According to r²SCAN, La10Si8O3 (10-10) in No. 191 (half a layer of La2O2 termination above La) has a La surface-atom displacement along the outward normal, referenced to the slab center of -0.04 Å and an O surface-atom displacement along the outward normal, referenced to the slab center of -0.35 Å.

According to r²SCAN, Sr4Ti4O11 in No. 38 has a V/N of 12.7 A^3/atom.

At the HSE06 level, SnGeS3 (110) in No. 14 (Sn termination above S, from the bulk band edges) shows an ionization energy of 5.41 eV.

According to r2SCAN with HSE06 band edges, Ca at the Hf position in o-hafnium(IV) oxide in No. 29 (remark: further charges may be stable) has a zero-phonon energy for electron capture at a centre of charge -1 of 4.98 eV, a reorganisation energy λ for electron capture by a centre of charge -1 of 1.15 eV, an avg. phonon energy (e⁻ capture at q = -1) of 52 meV, a lower bound on the Huang–Rhys factor S for electron capture in charge state -1 of 22.0, a classical energy barrier to non-radiative electron capture by the defect in charge state -1 of 3.17 eV and a peak photon energy emitted if electron capture by the -1 charge state is radiative of 3.83 eV.

According to r²SCAN, the (100) surface of pyrite-type RuS2 in Pa-3 (ending in S over Ru) has a surface energy σ of 1.26 J/m^2.

According to r²SCAN, the (31-1) surface of SrCaN2 in C2/m (ending in Ca over Sr2N4, from the bulk band edges) has a CBM depth below vacuum of 1.90 eV.

According to HSE06, KSn(C2O4)F in P21/c has a calculated Eg (1L) of 4.29 eV.

According to RPA+ on HSE06's orbitals, C migration by the interstitial mechanism in BN (hexagonal, charge -2) (remark: this method missed its lab check) has a migration barrier in the (0 0 1) plane of 0.94 eV.

At the r²SCAN level, Na2CdCl4 (010) in No. 55 (Cl termination above Na) shows a scalar surface stress ½ Tr f (positive if tensile) of -0.2 N/m.

At the r2SCAN+rVV10 level, the (11-1) surface of Cs4Re6(CN)4S9 in P-1 (ending in 2 N (out of CsN2S2) over Cs (out of Cs2S2), 2 C, CsS2 (out of Cs2S2), 2 S, 2 Re, CsS2 (out of CsN2S2) and CsN2S2) shows a calculated band gap energy at the crystal face of 1.43 eV.

According to r²SCAN, Mn2Ga5 (110) in No. 127 (MnGa2 termination above 2 Ga) has a site-projected magnetic moment of the outermost Mn atoms of 3.74 μ_B.

According to r2SCAN+rVV10, ordered GaSb0.75As0.25 (100) in No. 215 (half a layer of Sb termination above 2 Ga, from the bulk band edges) has a CBM depth below vacuum of 4.67 eV.